Formula	Symmetry	Theory	Result
Au2Ca6P	P21/c	r2SCAN	Bader partial charge averaged over Ca sites 1.22 e; Bader partial charge averaged over Au sites -2.58 e; Bader partial charge averaged over P sites -2.15 e
AlZn2BaSi	Imm2	r2SCAN	bulk modulus B 59 GPa
Sr3In3Al2	Cmcm	r2SCAN	bulk modulus B 40 GPa
Al2Na2SeS3	C2	HSE06	calculated band gap Eg 4.4 eV
IrCoYB2	I-4m2	r2SCAN	minimum cobalt–boron bond distance d_min 2.08 Å; minimum iridium–boron bond distance d_min 2.08 Å; minimum yttrium–boron bond distance d_min 2.97 Å
ScCo2RuC	P4/mmm	r2SCAN	G 110 GPa; Young's modulus E 280 GPa; Poisson's ratio σ 0.27; density 7.72 g/cc; bulk modulus 203 GPa; Ranganathan–Ostoja-Starzewski anisotropy index 0.26
Rh2ZrMg	Fm-3m	r2SCAN	formation enthalpy -0.8 eV atom⁻¹
Rh2RuLa4	C2/m	r2SCAN	interband ε2 at 3 eV 18; interband ε2 at 5 eV 8.3